First-principles data

According to r²SCAN, Ga2Ni4La3(001) surface (C2/m) (terminated by La over Ni) has a change in distance of the outermost La atoms from the slab midplane on relaxation of 0.08 Å.
According to r2SCAN with HSE06 band edges, N at the S position in TaTlS3 (Pnma) (4c site (0.48, 0.25, 0.1)) (remark: further charges may be stable) has an unpaired electron number in the q = 0 state of 1 and an unpaired electron number in the q = -1 state of 0.00.